r²SCAN+rVV10 predicts that the reaction P-O + CH3OH → P-OCH3 + H-O of one molecule with one P-O bond in amorphous Si28B6P4O75 (BPSG, 3 B : 2 P : 14 Si) (reactant state with the molecule adjacent to one representative 1.57 Å bond, target P linked to 4 O, leaving-group O linked to 1 P and 1 Si at 163° to that bond) (remark: the glass is a bond-switching model) has an atoms-in-molecules (AIM) charge on the P undergoing attack of 3.78 e, a Bader charge of the leaving oxygen of -1.61 e, a Bader charge on the O atom of the molecule of -1.20 e and a partial charge (Bader) on the transferred H of 0.64 e. r²SCAN+rVV10 gives the reaction P-O + CH3OH → P-OCH3 + H-O of one molecule with one P-O bond in PSG with a 1:8 P:Si atomic ratio (modeled as Si32P4O74) (single bond site chosen for a low-lying transition state (P–O, 1.59 Å), P attacked with 4 O bonded, O leaving with 1 P and 1 Si bonded at 136° to the bond, at the transition state) (remark: the glass is a bond-switching model; the highest of 2 saddles; the H passes by way of another atom; a higher saddle may lie on the way) an atoms-in-molecules (AIM) charge on the P undergoing attack of 3.73 e, a Bader charge of the leaving oxygen of -1.59 e, a Bader charge on the O atom of the molecule of -1.23 e and a partial charge (Bader) on the transferred H of 0.62 e.